DFT results

Formula, Symmetry, Functional, Result
K2SrGaBr5, "Cmc21, no. 36", r²SCAN+rVV10, electric field gradient Vzz at Sr 2.02 ×10²¹ V/m²; strontium electric field gradient (EFG) asymmetry parameter 0.70; absolute value of eQV_zz/h at the strontium nucleus 14.9 MHz; highest Sr NQR frequency 2.38 MHz; electric field gradient Vzz at Ga -3.75 ×10²¹ V/m²; gallium electric field gradient (EFG) asymmetry parameter 0.24
BaCa5, "Cm, no. 8", r2SCAN meta-GGA, electric field gradient Vzz at Ba 6.66 ×10²¹ V/m²; barium electric field gradient (EFG) asymmetry parameter 0.33; absolute value of eQV_zz/h at the barium nucleus 38.0 MHz; highest Ba NQR frequency 19.3 MHz